Calculated properties

compound & case & theory & remark & result \\
\hline
Ge–O bond scission in Ge(OH)F2-OGe(OH)3, a molecular model of GeO2, via acidic hydrolysis with H3O⁺ in water & plus 3 explicit H2O, etchant conc. 1 M, proceeding associatively & ωB97M-V/SMD//B3LYP-D4 & this method missed its lab check; in ωB97M-V/SMD it lies below a neighboring minimum, so is no barrier from that side; probably too high, as the hydronium must stay beside the bond & Gibbs free energy of TS3 (H transfer) relative to the separated reactants at 25 °C 15.0 kJ mol⁻¹ \\
aqueous cleavage of the Ti-N bond of Ti(NH2)3-NHTi(NH2)3 (a cluster model of a nitrogen-rich nitride of Ti) by HF with H3O⁺ & microsolvated by 3 additional H2O, c(preassociated etchant) = 1 mol/L, entering ligand first adds to the metal center & ωB97M-V/C-PCM//B3LYP-D4 & this method missed its lab check; the vibrations don't confirm a saddle; includes the metal's uptake of water; the metal may hold too few waters; forms with a further bridge, which can be much lower, were left out & relative Gibbs energy of TS3 (Ti-N scission, 25 °C, separated reactants = 0) -453.0 kJ mol⁻¹ \\
attack of two HF molecules in water that cleaves the Si–O bond of Si(OH)3-OSiH3 (a molecular model of SiO2) & explicit solvation by 3 extra waters, 1 molar etchant in preassociated form, associative channel & ωB97M-V/C-PCM//B3LYP-D4 & this method missed its lab check; in ωB97M-V/SMD it lies below a neighboring minimum, so is no barrier from that side & relative Gibbs energy of TS3 (Si-O scission, 25 °C, separated reactants = 0) 40.0 kJ mol⁻¹ \\
aqueous Si–O scission in a Si(OH)F2-OSiH3 cluster used to model SiO2 (H2O as the attacking species, H2PO4⁻ as the assisting anion) & plus 3 explicit H2O, etchant conc. 1 M, proceeding associatively & PBE0-D3(BJ)/SMD//B3LYP-D4 & this method missed its lab check; in ωB97M-V/SMD it lies below a neighboring minimum, so is no barrier from that side & Gibbs free energy of TS3 (H transfer) relative to the separated reactants at 25 °C 27.4 kJ mol⁻¹ \\